Simulation summary

crystal	method	remark	Sharvin-corrected specific resistance [fΩ m²]	R̄ [%]	specific Landauer conductance (per unit area) [×10¹⁵ S/m²]
WC bicrystal containing the (31-43) twin boundary	LAK + Landauer transport	the same calculation in r2SCAN missed its lab check on pure metals' clean boundaries	12.7	72.7	0.05721
(21-31) twin grain boundary in hcp hafnium	PBEsol + SOC + Landauer transport	the same calculation in r2SCAN missed its lab check; may depend on the cell's size	2.92	59.7	0.2043